Computed values

- Mg4Sc3Ag (space group P4/mmm), (110) surface, 12.3 Å film: LDA (remark: doubtful: it includes the strain energy of another functional's geometry) γ_surf 1.25 J/m2
- Mo2Cr (space group P-3m1), (0001) surface, 7.9 Å film: SOGGA γ_surf 3.53 J/m2
- Ag₈Sb (1 1 0) (space group I4/mmm), 12.3 Å film: optPBE-vdW (remark: doubtful: it includes the strain energy of another functional's geometry) γ_surf 1.05 J/m2
- CaCu2Al2 (space group I4/mmm), (100) surface, 4.1 Å film: SevenNet-0 (machine-learned potential) γ_surf 0.94 J/m2
- AlB2-type BaGa₂ (11-20) (space group P6/mmm), 8.7 Å film: GGA-PBEsol γ_surf 0.86 J/m2
- CdSnWO₆ (1 0 0) (space group P4₂nm), 9.7 Å film: GAM (remark: doubtful: it includes the strain energy of another functional's geometry) γ_surf 0.58 J/m2
- Mg₂NiGa₃ (0 1 0) (space group Cmcm), 8.5 Å film: LDA (remark: doubtful: it includes the strain energy of another functional's geometry) γ_surf 1.19 J/m2
- Mg6ZnIn2 (space group P-62m), (10-10) surface, 21.0 Å film: GGA-PBEsol γ_surf 0.70 J/m2
- TiNbCAs (11-20) (space group P-3m1), 8.1 Å film: HSE (remark: doubtful: it includes the strain energy of another functional's geometry) γ_surf 2.40 J/m2
- LaPtPdGa₂ (1 0 0) (space group P4/nmm), 6.5 Å film: GGA-PBEsol γ_surf 1.28 J/m2
- InBP2 (space group P3m1), (11-20) surface, 3.6 Å film: r2SCAN+SOC (remark: doubtful: it includes the strain energy of another functional's geometry) γ_surf 0.07 J/m2
- Zr₃RhPd₂Al₃ (10-10) (space group P-62m), 6.2 Å film: GGA-PBEsol γ_surf 2.13 J/m2
- Hf₄InGaN₂ (11-20) (space group P-6m2), 6.4 Å film: PET-MAD-S 1.6 (machine-learned potential) γ_surf 1.96 J/m2
- LaNiAgSi2 (space group P4/nmm), (100) surface, 8.3 Å film: HSE (remark: doubtful: it includes the strain energy of another functional's geometry) γ_surf 1.48 J/m2
- Ti3V2N4 (space group C2/m), (001) surface, 18.6 Å film: GGA-PBEsol γ_surf 2.68 J/m2
- Zr₂IrZn (0 1 0) (space group P2₁/m), 6.5 Å film: MACE-MPA-0 (machine-learned potential) γ_surf 1.67 J/m2